PBEsol run on Mg2CdZn3O6 (No. 47), (001) plane strained biaxially by +0.8% finished: cell volume per atom = 10 A^3/atom
PET-OMat-S (machine-learned potential) run on Li2Ag4ZnPb (No. 166) finished: bulk elastic modulus = 58 GPa